Calculated properties

Crystal & Symmetry & Method & Result \\
\hline
CsBa(BH4)3 & P21212 & r2SCAN & electron mass (along c) 0.81 m_e; electron mass (along b) 2.0 m_e; electron mass (along a) 2.3 m_e \\
LiRb2BO3 & C2 & r2SCAN & electron mass (at 2° from [101]) 0.45 m_e; electron mass (along b) 0.49 m_e; electron mass (at 11° from [10−1]) 0.55 m_e \\